{"compound": "orthorhombic Ba₂Ag₅In₅", "space_group": "Amm2, #38", "method": "r2SCAN", "plasma frequency [eV]": 3.03, "rms Fermi velocity [×10⁵ m/s]": 4.86, "resistivity times mean free path [×10⁻¹⁶ Ω m²]": 28.2, "lowest plasma frequency [eV]": 2.76, "highest plasma frequency [eV]": 3.37, "resistivity times mean free path along best axis [×10⁻¹⁶ Ω m²]": 24.9}
{"compound": "Cs2AgSnCl6", "space_group": "I4/mmm", "method": "r2SCAN+rVV10", "electrons per atom (filled shells, Sn 5p)": 1.6, "electrons per atom (filled shells, Cl 3p)": 5.6, "band centre from the Fermi level (filled shells, Cl 3p) [eV]": -3.73}
{"compound": "rhombohedral Sr₂YNi₉", "space_group": "R3̄m, #166", "method": "r2SCAN", "electrons per atom (filled shells, Y 4d)": 2.2, "band centre from the Fermi level (filled shells, Y 4d) [eV]": -2.83, "electrons per atom (filled shells, Ni 3d)": 8.9, "band centre from the Fermi level (filled shells, Ni 3d) [eV]": -1.80}
{"compound": "CoRh3", "space_group": "Imm2", "method": "r2SCAN", "magnetisation [T]": 0.81, "spin polarisation at Fermi level [%]": -5}
{"compound": "monoclinic Mg₅Bi₂", "space_group": "C2/c, #15", "method": "r2SCAN+rVV10", "nearest neighbours (Mg–Bi) [Å]": 3.02}
{"compound": "monoclinic K₂CeInCl₈", "space_group": "P2/m, #10", "method": "r2SCAN+U shifted to the HSE06 gap", "refractive index at 589 nm (at 35° from a)": 1.60, "refractive index at 589 nm (along b)": 1.65, "refractive index at 589 nm (at 37° from c)": 1.67}
{"compound": "cubic MnIrCuGa", "space_group": "F4̄3m, #216", "method": "r2SCAN", "formation energy [eV/atom]": -0.34}
{"compound": "LiV(PO4)F", "space_group": "P-1", "method": "r2SCAN+U shifted to the HSE06 gap", "refractive index at 589 nm (at 10° from c)": 1.65, "refractive index at 589 nm (at 38° from a)": 1.75, "refractive index at 589 nm (at 42° from b)": 1.76}
{"compound": "Sr4AlSi3", "space_group": "Pmm2", "method": "r2SCAN", "mean interband ε2 from 800 to 2500 nm": 9.2}
{"compound": "tetragonal Ru₄RhGa₅", "space_group": "P4/mmm, #123", "method": "r2SCAN", "field gradient Vzz (Rh) [×10²¹ V/m²]": -1.43, "field gradient's asymmetry (Rh)": 0.00}
{"compound": "tetragonal Sr₅B₄TeO₁₄", "space_group": "P4/mnc, #128", "method": "r2SCAN", "shear modulus [GPa]": 42.2, "Young's modulus [GPa]": 109, "Poisson ratio": 0.29, "density [g/cm³]": 4.57, "hydrostatic bulk modulus [GPa]": 84.7, "universal anisotropy index": 0.43}
{"compound": "orthorhombic PbGaO(BO₃)", "space_group": "Pnma, #62", "method": "r2SCAN", "elastic constant (C44) [GPa]": 69.5, "elastic constant (C55) [GPa]": 63.7, "elastic constant (C66) [GPa]": 49.9}
{"compound": "Nb4AuAl", "space_group": "Cmmm", "method": "r2SCAN", "mean Bader basin volume (Nb) [Å³]": 16.8, "mean Bader basin volume (Au) [Å³]": 24.9, "mean Bader basin volume (Al) [Å³]": 12.2}
{"compound": "rhombohedral Pd₄InAl₃", "space_group": "R3̄m, #166", "method": "r2SCAN", "electrons per atom (filled shells, Pd 4d)": 9.4, "band centre from the Fermi level (filled shells, Pd 4d) [eV]": -3.94, "electrons per atom (filled shells, In 5s)": 1.0, "band centre from the Fermi level (filled shells, In 5s) [eV]": -7.17, "electrons per atom (filled shells, In 5p)": 2.2, "band centre from the Fermi level (filled shells, In 5p) [eV]": -4.10}
{"compound": "orthorhombic hafnium oxide", "space_group": "Pbcn, #60", "method": "r2SCAN shifted to the HSE06 gap", "refractive index at long wavelengths": 2.02, "electronic permittivity": 4.09, "refractive index at 589 nm": 2.05, "birefringence at long wavelengths": 0.060, "birefringence at 589 nm": 0.063, "Abbe number": 48, "expt.": "HfO2 (phase not stated): refractive index = 1.95 (infrared), electronic permittivity = 4 (from refractive index squared)"}
{"compound": "tetragonal Sr₂Au₄Ga₃Al", "space_group": "P4̄m2, #115", "method": "r2SCAN", "states at the Fermi level per eV per atom of its element (Sr 4d)": 0.50, "states at the Fermi level per eV per atom of its element (Au 5d)": 0.095, "states at the Fermi level per eV per atom of its element (Ga 4s)": 0.044, "states at the Fermi level per eV per atom of its element (Ga 4p)": 0.56, "states at the Fermi level per eV per atom of its element (Al 3p)": 0.47}
{"compound": "orthorhombic RhAu₃Zn₇", "space_group": "Cmcm, #63", "method": "r2SCAN", "volume [Å³/atom]": 15.3}
{"compound": "cubic ScPtAs", "space_group": "F4̄3m, #216", "method": "r2SCAN", "states at the Fermi level [per eV per atom]": 0.003}
{"compound": "triclinic C₂₄H₃₄N₂O₂Si₂", "space_group": "P1̄, #2", "method": "r2SCAN+rVV10", "elastic constant (C24) [GPa]": 0.7, "elastic constant (C25) [GPa]": 2.2, "elastic constant (C26) [GPa]": 3.7, "elastic constant (C34) [GPa]": 1.2, "elastic constant (C35) [GPa]": 1.7, "elastic constant (C36) [GPa]": -0.3}
{"compound": "monoclinic RbKCoO₃", "space_group": "P2₁/m, #11", "method": "r2SCAN+U", "quadrupole coupling size (K) [MHz]": 3.73, "highest NQR line (K) [MHz]": 1.87, "field gradient Vzz (Co) [×10²¹ V/m²]": 7.45, "field gradient's asymmetry (Co)": 0.14, "quadrupole coupling size (Co) [MHz]": 75.7, "highest NQR line (Co) [MHz]": 16.2}
{"compound": "BaRh2Al3", "space_group": "Cmcm", "method": "r2SCAN", "mean Bader charge (Ba) [e]": 1.12, "mean Bader charge (Rh) [e]": -2.60, "mean Bader charge (Al) [e]": 1.36}
{"compound": "monoclinic Ta₃Nb₄Mo₂", "space_group": "C2/m, #12", "method": "r2SCAN", "states at the Fermi level per eV per atom of its element (Ta 5d)": 0.88, "states at the Fermi level per eV per atom of its element (Nb 4d)": 1.06, "states at the Fermi level per eV per atom of its element (Mo 4d)": 0.68}
{"compound": "InAlSe3", "space_group": "P61", "method": "r2SCAN+rVV10 shifted to the HSE06 gap", "refractive index at long wavelengths": 2.52, "electronic permittivity": 6.33, "refractive index at 589 nm": 2.71, "birefringence at long wavelengths": 0.019, "birefringence at 589 nm": 0.029, "onset of direct absorption at 1 per μm [eV]": 2.82}
{"compound": "tetragonal V₂Pt₉Ag", "space_group": "P4/mmm, #123", "method": "r2SCAN", "mean Bader basin volume (V) [Å³]": 9.0, "mean Bader basin volume (Pt) [Å³]": 16.5, "mean Bader basin volume (Ag) [Å³]": 13.7}